{"formula": "reaction Rh(C2H4)2(Cp)* → Rh(cyclo[CCHCHCHCH])(C2H4)2* + H* on Rh(211) precovered with 7.3 CO per nm²", "case": "1.78 nm² cell", "xc": "r²SCAN+rVV10//rev-vdW-DF2", "remark": "the same calculation in rev-vdW-DF2 missed its lab check on clean surfaces' barriers; an adsorbate's ring lies on the surface, and has nearly left its metal; an adsorbed state may be short-lived; the slab's lower magnetic state isn't used", "activation barrier relative to the adsorbed reactant [eV]": 0.49}
{"formula": "surface reaction N₂O(ad) → N₂(ad) + O(ad) on ethylbenzene-modified Ru(0001) (1.3 molecules nm⁻²)", "case": "1.59 nm² cell, PhEt: ethylbenzene", "xc": "r²SCAN+rVV10//rev-vdW-DF2", "remark": "the same calculation in rev-vdW-DF2 missed its lab check on clean surfaces' barriers", "activation barrier relative to the adsorbed reactant [eV]": 0.18, "reverse activation barrier from the separately adsorbed products [eV]": 2.96, "transition-state energy relative to the gas-phase reactant [eV]": -1.48}
{"formula": "reaction Ir(cod)(Cp)* → Ir(cyclo[CCH2CH2CHCHCH2CH2CH])(Cp)* + H* on Ir(211) precovered with 7.7 CO per nm²", "case": "1.82 nm² cell, cod: 1,5-cyclooctadiene", "xc": "RPBE//rev-vdW-DF2", "remark": "the reactant is unbound in this method, so this means little", "activation barrier relative to the adsorbed reactant [eV]": 1.49}
{"formula": "reaction CpH* → (Cp)* + H* on Mo/Si-terminated tetragonal MoSi2(110)", "xc": "RPBE//rev-vdW-DF2", "remark": "the barrier may be too low, as DFT didn't follow the whole path", "activation barrier relative to the adsorbed reactant [eV]": 1.01, "transition-state energy relative to the gas-phase reactant [eV]": 0.57}
{"formula": "the reaction Hf(NH2)CpCl3* → HfCp(NH)Cl3* + H* on Hf/N-terminated HfN(100)", "xc": "RPBE//rev-vdW-DF2", "activation barrier relative to the adsorbed reactant [eV]": 1.13}
{"formula": "SiH₃SiHSiH₂* → SiH₂SiH* + SiH₃* on Co/Si-terminated CoSi₂(110)", "xc": "r²SCAN+rVV10//rev-vdW-DF2", "remark": "the same calculation in rev-vdW-DF2 missed its lab check; the saddle is mainly another motion than the bond's breaking", "activation barrier relative to the adsorbed reactant [eV]": 0.10}
{"formula": "the reaction Mo(CH2CHCHCH2)3* → Mo(CH2CHCHCH2)2(CH2CHCCH2)* + H* on Mo(110) precovered with 9.1 NH per nm²", "case": "1.75 nm² cell", "xc": "RPBE//rev-vdW-DF2", "remark": "an adsorbed state may be short-lived; the layer has a lower arrangement that the search missed; the reactant is unbound in this method, so this means little", "activation barrier relative to the adsorbed reactant [eV]": 0.80}
{"formula": "reaction PtO(MeCp)* → Pt(MeCp)* + O* on Pt(111)", "xc": "rev-vdW-DF2", "remark": "this method missed its lab check; an adsorbate's ring lies on the surface, and has nearly left its metal", "activation barrier relative to the adsorbed reactant [eV]": 0.27}
{"formula": "I loss from AlI₃* to give AlI₂* and I* on the Al-terminated (001) facet of θ-CuAl₂ already covered by 8.2 Cl adatoms per nm²", "case": "1.46 nm² cell", "xc": "r²SCAN+rVV10//rev-vdW-DF2", "remark": "the same calculation in rev-vdW-DF2 missed its lab check on clean surfaces' barriers; the surface itself rearranges; the layer rearranges into a higher form than its reference, and a lower one may exist", "activation barrier relative to the adsorbed reactant [eV]": 1.06}